DFT results

compound & space group & theory & volume [Å³/atom] \\
\hline
NaLi$_2$AgSe$_2$ & No. 72 & DFT (r2SCAN) & 21.6 \\
Mn$_2$F$_7$ & No. 2 & r2SCAN+rVV10 & 11.7 \\